DFT results

Crystal  System  Theory  Remark  Energy of the transition state relative to the neutral passivated site alone and a hole at the valence edge of Si [eV]  Energy of the final state relative to the neutral passivated site alone and a hole at the valence edge of Si [eV]
silicon dangling bond back-bonded to three silicon atoms near the interface of HfO2 with Si(001)  0.6 Å into the Si from interface 1, the upper (001) face of Si against HfO2, total charge +1, reaction: Si-H → bare Si + H in a nearby bond  HISS  one path at one site in one model; the same calculation in HSE06 missed its lab check  2.15  1.02